At the r2SCAN with semicore states level, an O atom (bonded to 2 In and 1 Ga at 1.84 to 2.11 Å) in amorphous InGaZnO4 (defect-free, quenched sample 4) (remark: such values missed their lab check; a learned potential made the glass) shows a ¹⁷O C_Q of 5.47 MHz.